DFT (PBE) run on Li4GeSiS6 (#8), point defect Zn_Li (site 2 of 2), on 1 of 12 sublattice sites finished: substitution energy E_sub = 1.77 eV
HSE03 run on Pb2SnS2Te (11-20) surface (#156), d_slab = 6.5 Å finished: electron affinity χ = 3.81 eV